First-principles data

At the r2SCAN+rVV10 level, a single Hf adatom at a close-packed step of Pt(100) (remark: this method missed its lab check on barriers; the adatom is metastable, as it's lower once it enters or rearranges the surface; the program warned about an electronic state) shows a hopping barrier on the upper terrace of 1.646 eV, a hopping barrier along the step's foot of 0.884 eV, a barrier for descending the step by a hop, from its upper edge of 1.991 eV, a Ehrlich-Schwoebel barrier by a hop (descent saddle less terrace saddle) of 0.711 eV, a barrier for descending the step by exchange, from its upper edge of 0.476 eV and a Ehrlich-Schwoebel barrier by exchange (descent saddle less terrace saddle) of -0.804 eV. According to GGA-PBEsol, a single Sn atom adsorbed at a close-packed step of W(110) (remark: the same calculation in r2SCAN+rVV10 missed its lab check on barriers) has a hopping barrier on the upper terrace of 0.464 eV, a hopping barrier along the step's foot of 0.389 eV, a barrier for descending the step by a hop, from its upper edge of 0.762 eV and a Ehrlich-Schwoebel barrier by a hop (descent saddle less terrace saddle) of 0.511 eV. At the r2SCAN+rVV10 level, a single indium adatom at an A-type step, with its square microfacet, on Au(111) (remark: this method missed its lab check on barriers) shows a hopping barrier on the upper terrace of 0.073 eV, a hopping barrier along the step's foot of 0.275 eV, a barrier for descending the step by a hop, from its upper edge of 0.121 eV, a Ehrlich-Schwoebel barrier by a hop (descent saddle less terrace saddle) of 0.038 eV, a barrier for descending the step by exchange, from its upper edge of 0.101 eV and a Ehrlich-Schwoebel barrier by exchange (descent saddle less terrace saddle) of 0.018 eV. According to RPBE, a single platinum adatom at an A-type step, with its square microfacet, on Mg(0001) (remark: the same calculation in r2SCAN+rVV10 missed its lab check on barriers; the adatom is metastable, as it's lower once it enters or rearranges the surface; it may sink or react before it hops) has a hopping barrier on the upper terrace of 0.204 eV and a hopping barrier along the step's foot of 0.761 eV. According to GGA-PBEsol, a single Nb atom adsorbed at a close-packed step of Ag(100) (remark: the same calculation in r2SCAN+rVV10 missed its lab check on barriers; the adatom is metastable, as it's lower once it enters or rearranges the surface) has a hopping barrier on the upper terrace of 0.723 eV, a hopping barrier along the step's foot of 0.431 eV, a barrier for descending the step by a hop, from its upper edge of 1.191 eV, a Ehrlich-Schwoebel barrier by a hop (descent saddle less terrace saddle) of 0.544 eV, a barrier for descending the step by exchange, from its upper edge of 0.318 eV and a Ehrlich-Schwoebel barrier by exchange (descent saddle less terrace saddle) of -0.328 eV. At the RPBE level, a single Au adatom at an A step (with a square microfacet) of Ir(111) (remark: the same calculation in r2SCAN+rVV10 missed its lab check on barriers) shows a hopping barrier on the upper terrace of 0.140 eV, a hopping barrier along the step's foot of 0.423 eV, a barrier for descending the step by a hop, from its upper edge of 0.024 eV and a Ehrlich-Schwoebel barrier by a hop (descent saddle less terrace saddle) of -0.257 eV.